Calculated properties

| Crystal | System | Functional | Remark | Result |
|---|---|---|---|---|
| bare (110) face of molybdenum | MoO2Cl2 adsorbed on a full inhibitor layer of benzotriazole (bound by benzotriazole → C6H5N3*; 2.0 per nm²), in-plane cell area 1.54 nm² | r2SCAN+rVV10 | - | shortest distance from the molecule's O to the surface's Mo 2.09 angstrom; nearest-neighbour distance from the molecule's Mo to inhibitor N 2.09 angstrom; precursor Mo height above the top non-hydrogen atom of the undisturbed layer 0.7 angstrom; Bader net charge of the adsorbate -1.02 e |
| one F atom replacing one O atom in amorphous In-Zn oxide (In:Zn atomic ratio 2:1) | mean over 3 sites with 4 In around the replaced O | HSE06 | a learned potential made the glass; not checked against measurements; the sites that gave a value needn't be typical | O-vacancy filling reaction energy vs. ½F2 (q_empty = 0, q_filled = +1, E_F at CBM, favorable below zero) -4.73 eV |
| silanol-terminated SiO2(101) in the α-cristobalite structure, α_OH = 4.9 OH/nm² (single silanols only) | reaction O-SiMe3* + ZnEt2 → O-ZnEt* + SiMe3Et (inhibitor's displacement; following O-H* + SiMe3(NMe2) → O-SiMe3* + HNMe2; the grafted Si is bonded to one O of the surface), in-plane supercell area 1.63 nm² | HSE06-D3(BJ)//r2SCAN+rVV10 | not checked against measurements | activation barrier relative to the adsorbed state 2.05 eV; ΔE_TS with reactants at infinite separation as reference 1.30 eV; energy barrier of the reverse surface reaction, from adsorbed products 1.78 eV; energetic span δE, max(E_j − E_i) with state j after state i, desorption included 2.05 eV |
| elementary step TiBr4* + AlH3* → AlH3Br* + TiBr3* on Al-terminated Al3Ti(110) | - | optB88-vdW//rev-vdW-DF2 | the same calculation in rev-vdW-DF2 missed its lab check; the program warned about an electronic state | activation energy E_a (reference: reactants adsorbed separately) 0.53 eV |